Hf at the (10-11)[1-210] symmetric tilt grain boundary in hcp Ru (substituting for Ru 2.3 Å from the boundary plane, one solute atom per 0.66 nm²) was studied in r²SCAN (remark: this method missed its lab check), where its segregation energy relative to a substitutional site in bulk Ru (negative = favorable segregation) equals -0.20 eV.